Ti₈CN₇ [No. 65], under biaxial strain of +3% in the (001) plane / PET-OMat-S (machine-learned potential) / atomic volume 10.1 Å³/atom